Simulation summary

Rh(CH2CHCHCH)(ads) → Rh(ads) + CH2CHCHCH(ads) on Rh(111) by harmonic transition-state theory on r2SCAN+rVV10//rev-vdW-DF2 (remark: the same calculation in rev-vdW-DF2 missed its lab check on barriers; the slab's lower magnetic state isn't used) => log10 of the forward rate constant in s⁻¹ (200 °C) 7.5, log10 of the forward rate constant in s⁻¹ (300 °C) 8.5, log10 of the forward rate constant in s⁻¹ (400 °C) 9.2, log10 of the backward rate constant in s⁻¹ (300 °C, per site at unit coverages) 10.9
reaction Ti(CH3CH(CH3)O)4* → Ti(CH3CH(CH3)O)3* + CH3CH(CH3)O* on Al-terminated γ-TiAl(110) by harmonic transition-state theory on RPBE//rev-vdW-DF2 => log10 of the forward rate constant in s⁻¹ (200 °C) 6.7, log10 of the forward rate constant in s⁻¹ (300 °C) 8.0, log10 of the forward rate constant in s⁻¹ (400 °C) 8.8, log10 of the backward rate constant in s⁻¹ (300 °C, per site at unit coverages) 1.4, log10 of the reaction probability per collision from the gas (300 °C) -11.2
the reaction Mo(N(CH3)2)* → Mo* + N(CH3)2* on Mo/N-terminated β-Mo2N(001) by harmonic transition-state theory on rev-vdW-DF2 (remark: this method missed its lab check on barriers) => log10 of the forward rate constant in s⁻¹ (200 °C) 5.0, log10 of the forward rate constant in s⁻¹ (300 °C) 6.4, log10 of the forward rate constant in s⁻¹ (400 °C) 7.4, log10 of the backward rate constant in s⁻¹ (300 °C, per site at unit coverages) 10.5
formation of CH3CCHC(CH3)O* and O* from acac* on the Mo(110) slab, acac: acetylacetonate by harmonic transition-state theory on optB88-vdW//rev-vdW-DF2 (remark: the same calculation in rev-vdW-DF2 missed its lab check on barriers) => log10 of the forward rate constant in s⁻¹ (200 °C) 9.4, log10 of the forward rate constant in s⁻¹ (300 °C) 10.1, log10 of the forward rate constant in s⁻¹ (400 °C) 10.6, log10 of the backward rate constant in s⁻¹ (300 °C, per site at unit coverages) -5.2
Me-amd* + CH3OH* → HMe-amd* + CH3O* on the Ru(10-11) surface, HMe-amd: N,N'-dimethylacetamidine, Me-amd: N,N'-dimethylacetamidinate by harmonic transition-state theory on r2SCAN+rVV10//rev-vdW-DF2 (remark: the same calculation in rev-vdW-DF2 missed its lab check on barriers) => log10 of the forward rate constant in s⁻¹ (200 °C, per site at unit coverages) 9.0, log10 of the forward rate constant in s⁻¹ (300 °C, per site at unit coverages) 9.5, log10 of the forward rate constant in s⁻¹ (400 °C, per site at unit coverages) 9.8, log10 of the backward rate constant in s⁻¹ (300 °C, per site at unit coverages) 6.3
the reaction Ti(HCl)(NH)Cl3* → Ti(NH)Cl3* + HCl* on N/Ti-terminated TiN(100) by harmonic transition-state theory on r2SCAN+rVV10//rev-vdW-DF2 (remark: the same calculation in rev-vdW-DF2 missed its lab check on barriers; freeing the products takes more than this barrier; only an estimate, as no saddle converged; a reactant or product has no intact minimum) => log10 of the forward rate constant in s⁻¹ (200 °C) 10.2, log10 of the forward rate constant in s⁻¹ (300 °C) 10.6, log10 of the forward rate constant in s⁻¹ (400 °C) 10.9
reaction Ni(iPr-dad)* → Ni(CH3CH(CH2)NCHCHNCH(CH3)CH3)* + H* on Ni-terminated δ-Ni2Si(100) (axes b < a < c), iPr-dad: 1,4-diisopropyl-1,4-diazabutadiene by harmonic transition-state theory on r2SCAN+rVV10//rev-vdW-DF2 (remark: the same calculation in rev-vdW-DF2 missed its lab check on barriers) => log10 of the forward rate constant in s⁻¹ (200 °C) 1.9, log10 of the forward rate constant in s⁻¹ (300 °C) 3.7, log10 of the forward rate constant in s⁻¹ (400 °C) 5.1, log10 of the backward rate constant in s⁻¹ (300 °C, per site at unit coverages) 8.2
ligand detachment step on Al3Ta(110) with Al termination (Ta(CH3C(CH2)CH3)Cl4* → TaCl4* + CH3C(CH2)CH3*) by harmonic transition-state theory on optB88-vdW//rev-vdW-DF2 (remark: the same calculation in rev-vdW-DF2 missed its lab check on barriers) => log10 of the forward rate constant in s⁻¹ (200 °C) 8.3, log10 of the forward rate constant in s⁻¹ (300 °C) 9.0, log10 of the forward rate constant in s⁻¹ (400 °C) 9.5